Computed values

Formula	Space group	System	Functional	Result
BaMg2SbBi	P3m1, No. 156	-	MS-B86bl	computed lowest direct band-gap energy E_dir 1.064 eV
In3AlAs2SbP	Cm	-	HISS+SOC	conduction-band effective mass 0.10 m0
LaFeF6	Fm-3m	-0.8% biaxial strain in the (110) plane	GGA-PBEsol	net magnetization 0.6 μ_B/atom
La4NiPt3Si4	C2, No. 5	-	r²SCAN	minimum first-shell distance around Pt 2.451 angstrom; longest Pt bond length in the first coordination shell 2.485 angstrom
Ag2ZnSiO4	Pc, No. 7	(001) biaxial strain, ε = -3%	HSE	longest O bond length in the first coordination shell 1.636 angstrom; (001) out-of-plane strain 3.854 %
K2TlInCl8	I-4, No. 82	-	PET-MAD-S 1.6 (machine-learned potential)	G_Hill 5.48 GPa; E_Hill 14.58 GPa; highest zone-center phonon frequency of the computed cell 312.3 cm-1; energy relative to the composition-weighted average of KTlCl4 and KInCl4 in their I41/a forms 1.404 meV atom⁻¹; Poisson's ratio from the Hill-averaged bulk and shear moduli 0.331; aggregate compressional wave velocity VP 2.650 km s⁻¹
ordered Cs2S0.5Se0.5	R-3m, No. 166	-	EV93	conduction-band effective mass 0.37 m0
In2GaSbAs2	I-4m2, No. 119	-	HISS	computed VBM–CBM gap 0.5 eV